Computed values

silver thioarsenate [No. 31]
functional: r2SCAN
formation energy per atom: -0.17 eV/atom